Computed values

| Compound | System | Method | Remark | ΔBE(F 1s) vs. F bonded to Cl at 1.71 Å in ClF3(g) [eV] | Final-state (screening) part of the F 1s shift (relative to F bonded to Cl in gaseous ClF3, 1.71 Å from its heavy neighbour) [eV] |
|---|---|---|---|---|---|
| fluorinated m-HfO2(001) with 7.6 bridging F/nm² | F atom (bonded to Cl; F-Cl 1.66 Å) of intact adsorbed ClF3, surface coverage 0.95 nm⁻² | r2SCAN ΔSCF on r2SCAN+rVV10 geometries | not checked against measurements; one of several forms of this termination; the surface is metastable, as it has a lower form; at best metastable, as a reacted form is lower; less sure, as electrons probably drifted into a level that the hole pulls down | 0.45 | -1.50 |